Computed values

Q: What does r2SCAN give for Ca2TaWN5 in Cmc21 (remark: signs depend on the cell's orientation)?
A: The second-order NLO tensor element d31 is -18.6 pm/V, the second-order NLO tensor element d33 is 9.16 pm/V and the second-order NLO tensor element d32 is -1.37 pm/V.

Task: estimate the r2SCAN+rVV10 result for Hg3AsS4Cl in P63mc.
Answer: ω_max 384 cm-1, arithmetic mean of the phonon frequencies 163 cm-1, first-moment Debye temperature 313 K, largest phonon DOS gap 41 cm-1, zero-point energy 30.3 meV/atom and gravimetric heat capacity at constant volume (298 K) 0.249 J/(g K)